First-principles data

crystal & case & functional & bond length r(Ni–O) to the ligand's carboxyl group [Å] & Ni–N(ring) distance [Å] & shortest bond distance between nickel and an aqua ligand [Å] & longest Ni–OH2 bond length [Å] \\
\hline
aqueous [Ni(C6H4NO2)(H2O)4]⁺ & octahedral, triplet, ligand bound by 1 carboxyl O and 1 ring N; ligand, in any protonation state: picolinate & B3LYP-D4/C-PCM with no outer waters & 2.037 & 2.047 & 2.101 & 2.122 \\